hydroxylated monoclinic HfO2(-111) surface (2.3 terminal OH/nm², 2.3 bridging OH/nm²), N atom (in C7H12HfNO; bonded to 2 C and Hf, and to Hf of the surface) of the adsorbed product of the step O-Hf(C5H5)(NMe2)2* + H2O → O-Hf(C5H5)(NMe2)(OH)* + HNMe2 (earlier: HfCp(NMe2)3 binds at O-H and loses NMe2 as HNMe2), θ = 0.76 nm⁻² / HSE06 ΔSCF on r²SCAN+rVV10 geometries (remark: not checked against measurements; the product may have lower forms) / core-level N 1s binding-energy shift (relative to N bonded to 2 C and Hf in gaseous HfCp(NMe2)3, a mean over 3 such atoms) 0.33 eV
wurtzite AlN, Ge–Ti defect pair (Ge(Al)–Ti(Al)), charge -2, atom: N with 3 Al at 1.79 to 1.98 Å and 1 Ti at 1.89 Å, 1.9 Å from the defect / PBEsol ΔSCF on r²SCAN geometries (remark: such values missed their lab check) / core-level N 1s binding-energy shift (relative to the perfect crystal) -2.28 eV
Si3N4 on the polar faces of GaN, N atom (bonded to 3 Si at 1.69 to 2.08 Å; 2.3 Å from the defect's centre; 3.1 Å into the amorphous Si3N4 from the interface at the N face (000-1) of GaN) at interstitial H (charge -1; 1.0 Å into the amorphous Si3N4 from the interface at the N face (000-1) of GaN) in a stack / PBEsol ΔSCF on HSE06 geometries (remark: atoms' shifts narrowly missed their lab check; one small model of the interface) / core-level N 1s binding-energy shift (relative to the same atom without the defect) -1.55 eV / initial-state part of the N 1s shift (relative to the same atom without the defect) -1.59 eV / final-state (screening) part of the N 1s shift (relative to the same atom without the defect) 0.04 eV
hydroxylated anatase TiO2(001), with 4.7 terminal OH per nm², N atom (bonded to 2 H and N, and to Ti of the surface; one of 2 alike) of intact adsorbed N2H4, coverage 0.78 per nm² / PBEsol ΔSCF on r²SCAN+rVV10 geometries (remark: not checked against measurements; the real surface's full reconstruction is left out) / core-level N 1s binding-energy shift (relative to N bonded to 2 H and N in gaseous N2H4) 0.57 eV